When a (11-20) slab of Co3PtRh (about 8 Å thick) is calculated with BEEF-vdW, the magnetization M is 1.24 μB/atom.
When Al2B3In3P8 in No. 16 is calculated with PBEsol, the directional harmonic mean hole mass ⟨1/m_h*⟩⁻¹ is 0.241 m₀.
When a Li4N2Zn(11-20) slab in No. 166 (9.0 Å film) is calculated with LDA (remark: doubtful: it includes the strain energy of another functional's geometry), the specific surface energy is 0.95 J m⁻².
When a LiO6Si2Ti clinopyroxene(001) slab in No. 15 (5.0 Å film) is calculated with PBEsol, the ionization potential is 5.53 eV.
When a Co2CuRu3(010) slab in No. 38 (6.6 Å film) is calculated with PBEsol, the average nearest-neighbor distance is 2.460 angstrom, the film thickness measured between the outermost atomic centers is 5.242 angstrom and the minimum interatomic distance is 2.387 angstrom.
When a germanium dopant on an antimony site (site 1 of 3) in BiS6Sb3 in No. 11 (1 in 12) is calculated with r²SCAN, the substitution energy is 0.77 eV.
We ran r²SCAN on a BiIrP(110) slab in No. 14 (8.6 Å film) and found that its specific surface energy is 1.30 J m⁻².
We ran LDA on a neutral phosphorus self-interstitial in Ir5P2Y2 in No. 123 (36-atom cell, from the pure elements) (remark: doubtful: it includes the strain energy of another functional's geometry) and found that its defect formation energy is 2.47 eV.
We ran PBEsol on a rocksalt SbU(001) slab (15.2 Å film) and found that its highest spin moment of any atom is 2.341 μ_B.
We ran r²SCAN on a neutral missing arsenic atom (next to 1 B) in AlAs2B6P5 in No. 8 (42-atom cell) and found that its mean outward NN displacement Δr around the defect is 0.086 angstrom and its largest displacement of a host atom is 0.377 angstrom.
We ran EAM (force field) on Fe4NiPd4 in No. 139 and found that its atomic volume is 13.1 Å3/atom.
When a neutral Se vacancy (site 2 of 7) in WMo3SSe7 in P3m1 (36-atom cell) is calculated with DD-r²SCANH, the calculated largest spacing between adjacent energy levels near the Fermi level is 1.050 eV and the calculated energy gap between occupied and unoccupied states is 1.050 eV.
When an antimony dopant on a tellurium site (site 1 of 3) in Pb3SeSnTe3 in No. 160 (1 in 12) is calculated with r²SCAN, the lattice parameter a is 4.502 angstrom, the lattice constant c is 44.57 angstrom, the average nearest-neighbor distance at the 6-coordinate dopant site is 3.154 angstrom and the relative change in volume per atom is -0.726 %.
We ran HSE06 on a CsRbS4Sb2(100) slab in No. 5 (19.7 Å film) and found that its calculated minimum direct energy gap is 2.604 eV.
We ran PET-OMAD-S+D3(BJ) (machine-learned potential) on AuCaNSr in No. 63 and found that its formation energy per atom is -0.85 eV/atom.
When an Al3Co2Zn(101) slab in No. 123 (10.9 Å film) is calculated with HSE06, the DOS within ~0.2 eV of E_F is 0.293 states/eV per atom, the spin polarization near the Fermi level is -6.12 % and the highest spin moment of any atom is 1.770 μ_B.
When a sulfur dopant on a selenium site (next to 2 Ca and 4 La) in CaLa3Se4 in No. 65 (1 in 16) is calculated with LDA (remark: doubtful: it includes the strain energy of another functional's geometry), the substitution energy is -0.49 eV.
We ran HSEsol on AuIrTi4 in No. 123 and found that its calculated E_gap is 0.00 eV.
We ran r²SCAN on the (110) surface of RuRhPt2Al4 in P4mm (10.9 Å film) and found that its DOS within ~0.2 eV of E_F is 0.315 states/eV per atom.
When Co6MnPd in No. 187 is calculated with r²SCAN, the magnetization M is 1.88 μB/atom.
When a neutral C vacancy (site 1 of 4) in NbTi5C6 in P2/m (24-atom cell) is calculated with PBEsol, the DOS within ~0.4 eV of E_F is 0.278 states/eV per atom.
When a CuTa2W(110) slab in No. 123 (11.5 Å film) is calculated with r²SCAN, the average nearest-neighbor distance is 2.687 angstrom, the film thickness measured between the outermost atomic centers is 9.088 angstrom and the minimum interatomic distance is 2.668 angstrom.
We ran mBEEF on neutral antisite tellurium on the bismuth sublattice in Bi2MgTe4 in No. 166 (28-atom cell, from the pure elements) (remark: doubtful: it includes the strain energy of another functional's geometry) and found that its defect formation energy is 1.41 eV.
When a La2LuO6Sc(11-20) slab in No. 156 (5.6 Å film) is calculated with HSE06, the electron affinity is 1.10 eV.
We ran HSE06 on a Sc8Ta(001) slab in No. 139 (4.5 Å film) (remark: doubtful: it includes the strain energy of another functional's geometry) and found that its specific surface energy is 1.15 J m⁻².
We ran OFR2 on an iodine dopant on a tellurium site in ordered ScTe0.5Se0.5 in No. 194 (1 in 8) and found that its DOS within ~0.4 eV of E_F is 0.518 states/eV per atom.
We ran r²SCAN on a B6Ni3Y2(010) slab in No. 65 (12.9 Å film) and found that its average nearest-neighbor distance is 1.977 angstrom, its film thickness measured between the outermost atomic centers is 12.19 angstrom and its minimum interatomic distance is 1.647 angstrom.
When a thallium dopant on a gallium site (4-fold site) in Ga3Rh4Sr2Zn in No. 21 (1 in 9) is calculated with PET-MAD-S 1.6 (machine-learned potential), the substitution energy is 1.01 eV.
We ran optPBE-vdW on the (101) surface of IrNi4 in I4/m (9.0 Å film) and found that its magnetization M is 0.37 μB/atom.
We ran r²SCAN on an Al2Fe8Si(100) slab in No. 12 (5.0 Å film) (remark: doubtful: it includes the strain energy of another functional's geometry) and found that its specific surface energy is 2.03 J m⁻².
When a (0001) slab of CoPd (about 8 Å thick ({111} on the underlying cubic axes)) is calculated with rMS-RPBEl, the DOS within ~0.2 eV of E_F is 0.782 states/eV per atom, the spin polarization near the Fermi level is -47.15 % and the highest spin moment of any atom is 2.003 μ_B.
We ran r²SCAN+SOC on In3La12Mg in No. 123 and found that its DOS within ~0.4 eV of E_F is 1.233 states/eV per atom.